Simulation summary

MoN₄Ta₂W [No. 10] | PBEsol | DOS near EF (about ±0.4 eV): 0.390 states/eV per atom
FeS₆Ti₃ [No. 163], Fe_{Ti} (q = 0) defect (site 1 of 2), 40-atom cell | r2SCAN | DOS near EF (about ±0.4 eV): 0.464 states/eV per atom | spin polarization near EF: -47.23 % | net magnetic moment of the simulation cell (spin only): 19.64 Bohr magnetons | max. atomic spin moment ms: 3.518 Bohr magnetons
LiMgPd₆Sr₆ [No. 12] | vdW-DF2 | DOS near EF (about ±0.4 eV): 0.436 states/eV per atom
IrMo₃ [No. 223], Pt_{Ir} defect, 1 in 8 | optB88-vdW | DOS near EF (about ±0.4 eV): 1.089 states/eV per atom
CuPd₃Zn₂ [No. 123], Zn_{Pd} (q = 0) defect (next to 4 Cu, 6 Pd and 4 Zn), 24-atom cell | PBEsol | DOS near EF (about ±0.4 eV): 0.332 states/eV per atom
Ni₂PtRu₅ [No. 8] | r2SCAN | DOS near EF (about ±0.4 eV): 1.224 states/eV per atom | mixing energy relative to Ru₅Pt₃ and Ru₅Ni₃ in the C2/m structure: 3.701 meV per atom
AlCa₂Cu₃Ge₄ [No. 115], Ga_{Ge} defect (site 2 of 3), 25% Ga | HSEsol | DOS near EF (about ±0.4 eV): 0.234 states/eV per atom
C₃GaV₄ [No. 194], B_{C} defect (site 1 of 2), 16.7% B | TM | DOS near EF (about ±0.4 eV): 0.414 states/eV per atom
Ag2PO4 [I4/mmm], neutral H interstitial, 28-atom cell | PBEsol | DOS near EF (about ±0.4 eV): 0.355 states/eV per atom
B₆CaCr₂ [No. 71], V_{Cr} (q = 0) defect, 27-atom cell | BEEF-vdW | DOS near EF (about ±0.4 eV): 0.357 states/eV per atom
TiS [P63/mmc], Se substituting for S, 12.5% Se | HSE12 | DOS near EF (about ±0.4 eV): 0.334 states/eV per atom
MgPd₉Ti₂ [No. 123] | PBEsol | DOS near EF (about ±0.4 eV): 0.618 states/eV per atom